Calculated properties

r²SCAN+rVV10 with HSE06 band edges run on Mg3TeSe2 [Cc, No. 9], Li on the Mg site (LiMg), site 4a at 0.03 0.24 0.5 (remark: further charges may be stable) finished: zero phonon line (electron capture at charge 0) = 2.14 eV, relaxation energy (electron capture at charge 0) = 0.66 eV, mean phonon energy (electron capture at charge 0) = 24 meV, lower bound on the Huang Rhys factor (electron capture at charge 0) = 27.2, classical barrier to nonradiative capture (electron capture at charge 0) = 0.84 eV, emission peak if radiative (electron capture at charge 0) = 1.48 eV
HSE06 hybrid DFT run on MgZnSnF6(10-10) surface [P312, No. 149], top layer a half layer of SnF2, then Mg, from the bulk band edges finished: ionization potential = 6.8 eV
r2SCAN meta-GGA run on K2(H6TeO6)(SeO4) [C2/c], (10-1) surface, ending in K over H finished: surface energy = 0.2 J/m²
r²SCAN with HSE06 band edges run on InGa2N3 [Cmc21, No. 36], antisite N on the In sublattice (NIn), in equilibrium with the phases into which the crystal would decompose finished: formation energy with Fermi level in mid gap = 6.46 eV
r2SCAN meta-GGA run on LaRh2ZnSi(101) surface [P4/nmm, No. 129], top layer 2 La, then RhZn finished: work function = 2.2 eV
r²SCAN with HSE06 band edges run on titanite-type CaAlTaO5, antisite Al on the Ta sublattice (AlTa) finished: unpaired electrons (charge -1) = 1, unpaired electrons (charge -2) = 0.00
HSE06 hybrid DFT run on wurtzite AlN [P63mc], S on N's site next to a vacancy of N finished: transition level above valence band (0/-1) = 4.85 eV, transition level below conduction band (0/-1) = 0.75 eV, transition level above valence band (-1/-2) = 5.36 eV, transition level below conduction band (-1/-2) = 0.24 eV
r2SCAN meta-GGA run on Y2Co2In [Cmmm], (010) surface, ending in half a plane of In over Y finished: outer atoms move out from slab middle (In) = -0.17 Å
r²SCAN+rVV10 run on Cd2TeSe [P3m1], (10-12) surface, ending in half a plane of Cd over Se, from the bulk band edges finished: ionization potential = 5.7 eV
r2SCAN meta-GGA run on CuB(S0.375Se0.625)2 [I-42d, No. 122], random alloy finished: mixing energy = 12.4 meV/atom, interaction parameter = 0.106 eV per shared site, density = 5.18 g/cm³, volume above Vegard's law = 0.0 %
HSE06 hybrid DFT run on hexagonal GaN, defect pair of B on the Ga site and C on the Ga site (BGa–CGa) (remark: shallow levels aren't counted) finished: highest stable charge = 2 e, lowest stable charge = 1 e
r²SCAN with HSE06 band edges run on LiNbO3-type ZnGeO3, O vacancy (VO) (remark: further charges may be stable) finished: emission width at 300 K (hole capture at charge 0) = 0.67 eV